Calculated properties

Cs₂GeCl₆ (111) (space group Fm3̄m) | HSE06, with the vacuum from r2SCAN+rVV10 | ionization energy (HSE06) 7.42 eV | E_vac − E_CBM (HSE06, most stable face) 4.01 eV
Zn₂P₂Se₆ (0001) (space group R3̄), against: water | HSE06, with the vacuum from r2SCAN+rVV10 | ionization energy (HSE06) 6.06 eV | electron affinity (EA) from the HSE06 hybrid functional 3.69 eV
ordered Rb₀.₅Na₀.₅Li₂Sb (011̄8) (space group R3̄m) | HSE06, with the vacuum from r2SCAN+rVV10 | ionization energy (HSE06) 3.17 eV | electron affinity (EA) from the HSE06 hybrid functional 1.96 eV
HgCd₂F₆ (0001) (space group P3̄m1) | HSE06, with the vacuum from r2SCAN+rVV10 | ionization energy (HSE06) 9.21 eV | electron affinity (EA) from the HSE06 hybrid functional 5.23 eV
I-Cu2WS4 (space group I-42m), (001) surface | HSE06, with the vacuum from r2SCAN+rVV10 | ionization energy (HSE06) 6.31 eV | E_vac − E_CBM (HSE06, most stable face) 3.97 eV
Li₂PdCl₆ (101) (space group Pnnm) | HSE06, with the vacuum from r2SCAN+rVV10 | ionization energy (HSE06) 8.45 eV | E_vac − E_CBM (HSE06, most stable face) 5.73 eV
3R-AgCoO₂ (011̄2) | HSE06, with the vacuum from r2SCAN+rVV10 | ionization energy (HSE06) 6.22 eV | electron affinity (EA) from the HSE06 hybrid functional 3.48 eV
UO2(O2) (space group I4/mmm), (001) surface | HSE06, with the vacuum from r2SCAN+rVV10 | ionization energy (HSE06) 8.98 eV | electron affinity (EA) from the HSE06 hybrid functional 7.18 eV
ScInF6 (space group P2/c), (001) surface, against: InP | HSE06, with the vacuum from r2SCAN+rVV10 | ionization energy (HSE06) 10.75 eV | electron affinity (EA) from the HSE06 hybrid functional 2.84 eV
InSbO₄ (010) (space group P2/c) | HSE06, with the vacuum from r2SCAN+rVV10 | ionization energy (HSE06) 8.50 eV | E_vac − E_CBM (HSE06, most stable face) 5.83 eV
Nb₂WO₆(SeO₄)₂ (001) (space group C2) | HSE06, with the vacuum from r2SCAN+rVV10 | ionization energy (HSE06) 9.59 eV | E_vac − E_CBM (HSE06, most stable face) 5.29 eV
TlOBr (001) (space group Pmmn) | HSE06, with the vacuum from r2SCAN+rVV10 | ionization energy (HSE06) 7.76 eV | E_vac − E_CBM (HSE06, most stable face) 6.06 eV
ZrCl₂ (0001) (space group R3̄m) | HSE06, with the vacuum from r2SCAN+rVV10 | ionization energy (HSE06) 4.25 eV | E_vac − E_CBM (HSE06, most stable face) 2.90 eV
ZnGaAsI (space group P-3m1), (0001) surface | HSE06, with the vacuum from r2SCAN+rVV10 | ionization energy (HSE06) 4.14 eV | electron affinity (EA) from the HSE06 hybrid functional 2.73 eV
Tl₂BeSe₂ (010) (space group Ibam) | HSE06, with the vacuum from r2SCAN+rVV10 | ionization energy (HSE06) 4.22 eV | E_vac − E_CBM (HSE06, most stable face) 2.91 eV
K₂HgCl₂F₂ (001) (space group I4/mmm) | HSE06, with the vacuum from r2SCAN+rVV10 | ionization energy (HSE06) 7.20 eV | electron affinity (EA) from the HSE06 hybrid functional 3.62 eV